1. CoCuAl (F-43m): r2SCAN meta-GGA electronic density of states near the Fermi level (within about 0.2 eV) 0.834 states/eV per atom, average Fermi velocity 3.073 10⁵ m/s
2. C3H7NO2Te (P212121): HSE06+D3(BJ) calculated smallest valence-to-conduction band gap at the same k-point 4.497 eV
3. AlHBrI (P-3m1): rev-vdW-DF2 E_form -0.35 eV per atom
4. MgErCu₂ (Fm-3m): HISS (remark: not the ground state) magnetic moment per atom 0.85 μB per atom